HSE06-D3//r2SCAN+rVV10 run on SiMe4 adsorbed on α-quartz SiO2(0001) with 9.7 geminal silanols per nm², not dissociated, surface concentration 0.70E14 cm-2 (remark: the same calculation in r2SCAN+rVV10 missed its lab check) finished: adsorption energy (negative if bound) = -0.35 eV